| Formula | System | Theory | Remark | Result |
|---|---|---|---|---|
| initially clean Pd(100) after adsorption of 13.2 Cl atoms per nm² | 1.21 nm² surface cell | r2SCAN+rVV10 | a rebuilt layer, which a real surface needn't reach; its electronic state is in doubt; r2SCAN+rVV10's magnetism here may be an artefact | initial mean Bader charge on lifted surface Pd with 4 bonds to added Cl -0.03 e; average Bader charge after modification on lifted surface Pd bonded to 4 added Cl 0.69 e; avg. d(Pd–Pd) of intact backbonds before modification (lifted surface Pd bound to 4 added Cl) 2.751 angstrom; final (post-modification) average length of the surviving Pd–Pd back bonds of a lifted surface Pd that has gained 4 Cl from the added atoms 2.970 angstrom |
| initially clean Ag(111) after adsorption of 4.6 F atoms per nm² | 0.86 nm² surface cell | r2SCAN+rVV10 | - | average Bader charge, before surface modification, on surface Ag atoms that receive 1 added F -0.02 e; mean Bader charge of surface Ag bonded to 1 added F, after modification 0.21 e; mean Ag–Ag back-bond length before modification, for back bonds that stay intact, surface Ag bonded to 1 of the added F 2.881 angstrom; ⟨d(Ag–Ag)⟩ of the intact back bonds after modification for surface Ag bonded to 1 of the added F atoms 2.874 angstrom |
| surface obtained by adsorbing 1.6 HBr per nm² on the bare (001) face of anatase TiO2 | 1.28 nm² surface cell | r2SCAN+rVV10 | a rebuilt layer, which a real surface needn't reach; the starting surface has a lower form | average Bader charge, before surface modification, on surface O atoms that receive 1 added H -1.10 e; mean Bader charge of surface O bonded to 1 added H, after modification -1.13 e; starting mean length of the surviving O–Ti back bonds at surface O to which 1 added H will be bonded 2.195 angstrom; dbb(O–Ti), mean over intact back bonds, after modification, surface O bonded to 1 added H 1.766 angstrom |
| diamond(100)-(2×1), with one H on each dimer atom, after replacing 11.9 H per nm² by Br | 1.01 nm² surface cell | r2SCAN+rVV10 | a rebuilt layer, which a real surface needn't reach | average Bader charge, before surface modification, on surface C atoms that receive 1 added Br 0.00 e; mean Bader charge of surface C bonded to 1 added Br, after modification -0.03 e; mean C–C back-bond length before modification, for back bonds that stay intact, surface C bonded to 1 of the added Br 1.519 angstrom; ⟨d(C–C)⟩ of the intact back bonds after modification for surface C bonded to 1 of the added Br atoms 1.545 angstrom |
| GaAs (110) surface, bare before adsorption, with 13.3 × 10¹⁴ F atoms/cm² adsorbed | 1.35 nm² surface cell | r2SCAN+rVV10 | a rebuilt layer, which a real surface needn't reach | initial mean Bader charge on lifted surface Ga with 6 bonds to added F 0.68 e; average Bader charge after modification on lifted surface Ga bonded to 6 added F 2.18 e |
| initially clean Ir(100) after adsorption of 13.6 F atoms per nm² | 1.18 nm² surface cell | r2SCAN+rVV10 | - | average Bader charge, before surface modification, on surface Ir atoms that receive 1 added F -0.06 e; mean Bader charge of surface Ir bonded to 1 added F, after modification 0.44 e; mean Ir–Ir back-bond length before modification, for back bonds that stay intact, surface Ir bonded to 1 of the added F 2.673 angstrom; ⟨d(Ir–Ir)⟩ of the intact back bonds after modification for surface Ir bonded to 1 of the added F atoms 2.681 angstrom |
| reconstructed amorphous Si3N4 containing F and NH, after uptake of 1.7 HF per nm² | 1.16 nm² surface cell | r2SCAN+rVV10 | a rebuilt layer, which a real surface needn't reach; one patch of a glass that a learned potential made | average Bader charge, before surface modification, on surface Si atoms that receive 1 added F 3.23 e; mean Bader charge of surface Si bonded to 1 added F, after modification 3.28 e; starting mean length of the surviving Si–N back bonds at surface Si to which 1 added F will be bonded 1.722 angstrom; dbb(Si–N), mean over intact back bonds, after modification, surface Si bonded to 1 added F 1.722 angstrom |
| α-quartz SiO2(10-10) with 7.6 vicinal silanols per nm², after adsorbing 1.5 HF per nm² | 1.31 nm² cell | r2SCAN+rVV10 | - | average Bader charge, before surface modification, on surface O atoms that receive 1 added H -1.49 e; mean Bader charge of surface O bonded to 1 added H, after modification -1.20 e |
| rearranged bare C54-TiSi2(001) carrying 7.7 adsorbed I per nm² | 1.57 nm² surface cell | r2SCAN+rVV10 | a rebuilt layer, which a real surface needn't reach | average Bader charge, before surface modification, on surface Ti atoms that receive 1 added I 1.23 e; mean Bader charge of surface Ti bonded to 1 added I, after modification 1.33 e; average length of intact back bonds to Si and Ti before modification, for surface Ti that bonds to 1 added I 2.632 angstrom; average length of intact back bonds to Si and Ti after modification, for surface Ti bonded to 1 added I 2.720 angstrom |
| GaN (10-10) surface, bare before adsorption, with 8.1 × 10¹⁴ F atoms/cm² adsorbed | 0.99 nm² surface cell | r2SCAN+rVV10 | a rebuilt layer, which a real surface needn't reach | average Bader charge, before surface modification, on surface Ga atoms that receive 1 added F 1.62 e; mean Bader charge of surface Ga bonded to 1 added F, after modification 1.74 e; starting mean length of the surviving Ga–N back bonds at surface Ga to which 1 added F will be bonded 1.910 angstrom; dbb(Ga–N), mean over intact back bonds, after modification, surface Ga bonded to 1 added F 1.915 angstrom |
| 4H-SiC(0001) with one H on each top Si atom, after adsorbing 6.1 HCl per nm² | 0.98 nm² surface cell | r2SCAN+rVV10 | a rebuilt layer, which a real surface needn't reach; on the hexagonally stacked one of this polytype's two terraces | average Bader charge, before surface modification, on surface Si atoms that receive 1 added H 2.88 e; mean Bader charge of surface Si bonded to 1 added H, after modification 2.85 e; starting mean length of the surviving Si–C back bonds at surface Si to which 1 added H will be bonded 1.884 angstrom; dbb(Si–C), mean over intact back bonds, after modification, surface Si bonded to 1 added H 1.874 angstrom |
| AlN(0001), with three F for every four top Al atoms, after replacing 3.0 N per nm² by 3 F each | 1.00 nm² cell | r2SCAN+rVV10 | a rebuilt layer, which a real surface needn't reach; the polar slab has an unscreened field | initial mean Bader charge on lifted surface Al with 3 bonds to added F 2.53 e; average Bader charge after modification on lifted surface Al bonded to 3 added F 2.64 e; mean length of the intact back bonds to F before the modification (lifted surface Al bonded to 3 F of the added atoms) 1.837 Å; mean length of the intact back bonds to F after the modification (lifted surface Al bonded to 3 F of the added atoms) 1.859 Å |
| initially clean Nb(110) after adsorption of 4.3 I atoms per nm² | 0.92 nm² surface cell | r2SCAN+rVV10 | - | average Bader charge, before surface modification, on surface Nb atoms that receive 1 added I -0.10 e; mean Bader charge of surface Nb bonded to 1 added I, after modification 0.05 e; mean Nb–Nb back-bond length before modification, for back bonds that stay intact, surface Nb bonded to 1 of the added I 2.827 angstrom; ⟨d(Nb–Nb)⟩ of the intact back bonds after modification for surface Nb bonded to 1 of the added I atoms 2.816 angstrom |
| F/Si(111), coverage 10.4 F nm⁻², adsorbed on the clean 2×2 adatom/rest-atom reconstruction | 1.53 nm² surface cell | r2SCAN+rVV10 | a rebuilt layer, which a real surface needn't reach | average Bader charge, before surface modification, on surface Si atoms that receive 1 added F -0.02 e; mean Bader charge of surface Si bonded to 1 added F, after modification 0.87 e; mean Si–Si back-bond length before modification, for back bonds that stay intact, surface Si bonded to 1 of the added F 2.388 angstrom; ⟨d(Si–Si)⟩ of the intact back bonds after modification for surface Si bonded to 1 of the added F atoms 2.347 angstrom |
| rutile-type GeO2(110) slab with 2.8 HCl per nm² adsorbed on its originally bare surface | 1.07 nm² surface cell | r2SCAN+rVV10 | sensitive to the slab's thickness | average Bader charge, before surface modification, on surface Ge atoms that receive 1 added Cl 2.53 e; mean Bader charge of surface Ge bonded to 1 added Cl, after modification 2.47 e; starting mean length of the surviving Ge–O back bonds at surface Ge to which 1 added Cl will be bonded 1.852 angstrom; dbb(Ge–O), mean over intact back bonds, after modification, surface Ge bonded to 1 added Cl 1.921 angstrom |
| asymmetric-dimer Si0.5Ge0.5(100)-p(2×2) dosed from the pristine state to 9.8 adsorbed F per nm² | 1.23 nm² surface cell | r2SCAN+rVV10 | a rebuilt layer, which a real surface needn't reach; one random arrangement of the alloy | initial mean Bader charge on lifted surface Si with 3 bonds to added F 0.03 e |
| Ge(110), with one H on each top Ge atom, after replacing 4.4 H per nm² by Br | 1.36 nm² cell | r2SCAN+rVV10 | - | average Bader charge, before surface modification, on surface Ge atoms that receive 1 added Br 0.31 e; mean Bader charge of surface Ge bonded to 1 added Br, after modification 0.37 e; mean Ge–Ge back-bond length before modification, for back bonds that stay intact, surface Ge bonded to 1 of the added Br 2.433 angstrom; ⟨d(Ge–Ge)⟩ of the intact back bonds after modification for surface Ge bonded to 1 of the added Br atoms 2.425 angstrom |
| In0.5Ga0.5As (110) surface, bare before adsorption, with 8.2 × 10¹⁴ Cl atoms/cm² adsorbed | 1.46 nm² surface cell | r2SCAN+rVV10 | a rebuilt layer, which a real surface needn't reach; the alloy is an ordered stand-in | average Bader charge, before surface modification, on surface In atoms that receive 1 added Cl 0.79 e; mean Bader charge of surface In bonded to 1 added Cl, after modification 0.97 e; starting mean length of the surviving In–As back bonds at surface In to which 1 added Cl will be bonded 2.637 angstrom; dbb(In–As), mean over intact back bonds, after modification, surface In bonded to 1 added Cl 2.610 angstrom |
| H adsorbed on clean cubic TaN(100), coverage 20.8 nm⁻² | 0.77 nm² surface cell | r2SCAN+rVV10 | a rebuilt layer, which a real surface needn't reach; r2SCAN+rVV10's magnetism here may be an artefact; the slab may be too thin; the starting surface has a lower form | average Bader charge, before surface modification, on surface Ta atoms that receive 4 added H 1.90 e; mean Bader charge of surface Ta bonded to 4 added H, after modification 1.87 e; starting mean length of the surviving Ta–N back bonds at surface Ta to which 4 added H will be bonded 2.220 angstrom; dbb(Ta–N), mean over intact back bonds, after modification, surface Ta bonded to 4 added H 2.347 angstrom |
| hydroxylated MgO(111), with 13.1 bridging OH per nm², after replacing 9.8 OH per nm² by Br | 0.92 nm² cell | r2SCAN+rVV10 | a rebuilt layer, which a real surface needn't reach | average Bader charge, before surface modification, on surface Mg atoms that receive 1 added Br 1.75 e; mean Bader charge of surface Mg bonded to 1 added Br, after modification 1.73 e; starting mean length of the surviving Mg–O back bonds at surface Mg to which 1 added Br will be bonded 2.081 angstrom; dbb(Mg–O), mean over intact back bonds, after modification, surface Mg bonded to 1 added Br 2.021 angstrom |
| ZrN (100) surface, bare before adsorption, with 19.1 × 10¹⁴ Cl atoms/cm² adsorbed | 0.84 nm² surface cell | r2SCAN+rVV10 | a rebuilt layer, which a real surface needn't reach; its electronic state is in doubt; the slab may be too thin | average Bader charge, before surface modification, on surface Zr atoms that receive 1 added Cl 1.96 e; mean Bader charge of surface Zr bonded to 1 added Cl, after modification 2.06 e; starting mean length of the surviving Zr–N back bonds at surface Zr to which 1 added Cl will be bonded 2.289 angstrom; dbb(Zr–N), mean over intact back bonds, after modification, surface Zr bonded to 1 added Cl 2.289 angstrom |
| rutile-type SnO2(110) slab with 0.8 HBr per nm² adsorbed on its originally bare surface | 1.29 nm² surface cell | r2SCAN+rVV10 | sensitive to the slab's thickness | average Bader charge, before surface modification, on surface O atoms that receive 1 added H -1.22 e; mean Bader charge of surface O bonded to 1 added H, after modification -1.27 e; starting mean length of the surviving O–Sn back bonds at surface O to which 1 added H will be bonded 1.978 angstrom; dbb(O–Sn), mean over intact back bonds, after modification, surface O bonded to 1 added H 2.111 angstrom |
| InP (110) surface, bare before adsorption, with 2.7 × 10¹⁴ N atoms/cm² adsorbed | 1.47 nm² surface cell | r2SCAN+rVV10 | a rebuilt layer, which a real surface needn't reach | average Bader charge, before surface modification, on surface In atoms that receive 1 added N 0.91 e; mean Bader charge of surface In bonded to 1 added N, after modification 1.14 e; starting mean length of the surviving In–P back bonds at surface In to which 1 added N will be bonded 2.551 angstrom; dbb(In–P), mean over intact back bonds, after modification, surface In bonded to 1 added N 2.529 angstrom |
| fluorinated monoclinic ZrO2(001), with 7.5 bridging F per nm², after replacing 1.9 O per nm² by 2 F each | 1.07 nm² surface cell | r2SCAN+rVV10 | a rebuilt layer, which a real surface needn't reach | average Bader charge, before surface modification, on surface Zr atoms that receive 1 added F 2.70 e; mean Bader charge of surface Zr bonded to 1 added F, after modification 2.76 e; mean bond distance ⟨r⟩ before surface treatment for the surviving backbonds to F and O of a surface Zr atom to which the treatment attaches 1 new F 2.155 angstrom; ⟨d⟩ after modification (intact back bonds to F and O, surface Zr with 1 added F) 2.139 angstrom |
| clean TiO2-terminated tetragonal SrTiO3(001) surface after substitution of 2.5 O nm⁻² by 2 Cl each | 1.21 nm² surface cell | r2SCAN+rVV10 | - | average Bader charge, before surface modification, on surface Ti atoms that receive 1 added Cl 2.29 e; mean Bader charge of surface Ti bonded to 1 added Cl, after modification 2.26 e; starting mean length of the surviving Ti–O back bonds at surface Ti to which 1 added Cl will be bonded 1.920 angstrom; dbb(Ti–O), mean over intact back bonds, after modification, surface Ti bonded to 1 added Cl 1.941 angstrom |
| (111) surface of cubic bixbyite Y2O3, initially clean, after substitution of 2 Br for each of 6.2 O atoms per nm² | 1.94 nm² surface cell | r2SCAN+rVV10 | a rebuilt layer, which a real surface needn't reach | average Bader charge, before surface modification, on surface Y atoms that receive 3 added Br 2.18 e; mean Bader charge of surface Y bonded to 3 added Br, after modification 2.15 e; starting mean length of the surviving Y–O back bonds at surface Y to which 3 added Br will be bonded 2.247 angstrom; dbb(Y–O), mean over intact back bonds, after modification, surface Y bonded to 3 added Br 2.248 angstrom |